At the rev-vdW-DF2 level, substitutional I at a site 4.5 Å below the Ti(0001) surface (remark: this method missed its lab check on pure metals; magnetic, but relaxed without spin) shows an incorporation energy of I in place of Ti (I supplied by gaseous HI minus ½ H2, displaced atom going to crystalline Ti) of 0.20 eV.

According to rev-vdW-DF2, Al/Co-terminated CoAl(110) with one Co atom 4.1 Å below the surface replaced by O (oxygen relaxes away from the ideal site) (remark: this method missed its lab check on pure metals) has an O-for-Co replacement energy (reservoirs: gaseous H2O minus H2, ferromagnetic bulk Co) of 1.60 eV.

According to r2SCAN+rVV10 on rescaled rev-vdW-DF2 geometries, carbon incorporated at one Si lattice site 3.2 Å beneath the Mo3Si(110) surface (Si-terminated) (carbon relaxes away from the ideal site) (remark: the same calculation in rev-vdW-DF2 missed its lab check on pure metals) has a formation energy of substitutional C at the Si site with respect to CH4(g) − 2 H2(g) and Si(s) of 5.27 eV.

At the RPBE on rescaled rev-vdW-DF2 geometries level, substitutional C at the Ti site 4.7 Å below the Si-terminated C54-TiSi2(111) surface (lattice parameters a < b < c, C moves off the lattice site on relaxation) (remark: the same calculation in rev-vdW-DF2 missed its lab check on pure metals; the clean surface is partly reconstructed; metastable, as a structure with a displaced host atom lies lower) shows a formation energy of substitutional C at the Ti site with respect to CH4(g) − 2 H2(g) and Ti(s) of 6.43 eV.